Calculated properties

r²SCAN run on Ru3Ta [R-3m, #166], (01-12) face, outermost layer TaRu, subsurface 2 Ru and TaRu and, on the other side, outermost layer 2 Ru, subsurface TaRu and 2 Ru finished: γ_avg = 2.70 J/m^2, directionally averaged mean tensile surface stress f = 3.3 N/m
r²SCAN+rVV10 run on antiperovskite K3OBr finished: formation energy = -1.52 eV per atom